Simulation summary

Ca2P (R-3m) was studied in HSE06+D3(BJ), where its DOS within ~0.4 eV of E_F equals 0.424 states/eV per atom and its highest phonon frequency at q = 0 for the cell used in the calculation equals 302.9 1/cm.